When InSb<sub>3</sub>S<sub>6</sub> (R3m, rhombohedral) is calculated with HSE06+D3, the calculated band gap is 0.8 eV.
When Hg<sub>2</sub>AgBS<sub>4</sub> (Pmn2<sub>1</sub>, orthorhombic) is calculated with DFT (r2SCAN), the calculated band gap is 1.0 eV.